DFT results

Compound  Symmetry  Method  Result  measured
orthorhombic GaNbBr$_{8}$  Pmmn, orthorhombic  r²SCAN+rVV10  V/N 31.8 Å³ per atom  -
hexagonal Pt$_{2}$HfAl  P6$_{3}$/mmc, hexagonal  r²SCAN  V/N 17.6 Å³ per atom  -
monoclinic CaFeO$_{2}$Cl  P2$_{1}$/m, monoclinic  r²SCAN+U  largest atomic magnetic moment 3.96 μB; magnetic polarization J 0.00 T; energy gain of the FM state over the most stable alternative spin configuration -2 meV per magnetic atom  -
rhombohedral FeV$_{3}$O$_{6}$  R3, rhombohedral  r²SCAN+U  calculated lowest direct bandgap 0.19 eV  -
orthorhombic Li$_{2}$CrO$_{4}$  Pmn2$_{1}$, orthorhombic  PBE  formation energy -2.05 eV/atom  Li2CrO4 (R-3): formation enthalpy = -331.9 kcal/mol (298 K)
hexagonal LaPdTl  P-62m, hexagonal  r²SCAN  calculated band gap 0.00 eV  -
monoclinic Sr$_{2}$CaWO$_{6}$  -  r²SCAN  volumetric mass density 5.93 g/cm3; energy relative to competing phases -43 meV atom⁻¹; E$_{coh}$ 6.13 eV/atom  -
orthorhombic TmCoNi$_{3}$B$_{4}$  Pmn2$_{1}$, orthorhombic  PBE  volumetric mass density 8.44 g/cm3; energy relative to competing phases 27 meV atom⁻¹; D(E$_{F}$) 0.54 per eV per atom  -